DFT results

Q: What does HSE06 hybrid DFT give for a neutral Ru-on-Ti antisite in RuMnTiSi (F-43m) (periodic cell with 32 atoms)?
A: The electronic DOS in a window of about ±0.4 eV centered on the Fermi energy is 0.209 states/eV per atom, the spin polarisation in the vicinity of the Fermi level is -67.10 %, the cell spin magnetic moment is 8 μ_B and the highest spin magnetic moment among all atomic sites is 2.374 μ_B.

Task: estimate the HSE06 hybrid DFT result for CaInGe (P63/mmc).
Answer: electronic DOS in a window of about ±0.4 eV centered on the Fermi energy 0.159 states/eV per atom